Simulation summary

formula  symmetry  functional  semilocal ionisation energy [eV]  semilocal electron affinity [eV]
(100) Ruddlesden-Popper Ba2SnO4 surface  I4/mmm  r²SCAN+rVV10  4.64  1.13